## half-Heusler HfNiSn, at T = 600 K
DFT (r2SCAN) results
Λ_median of heat-carrying phonons: 32 nm
median group velocity v_g of the heat carriers: 2.6 km s⁻¹
median phonon lifetime (heat-carrying modes): 10 ps

## Ca2AlVO5 (Cm, no. 8), at T = 300 K
r²SCAN+U results
Λ_median of heat-carrying phonons: 14 nm
median group velocity v_g of the heat carriers: 3.9 km s⁻¹
median phonon lifetime (heat-carrying modes): 3.9 ps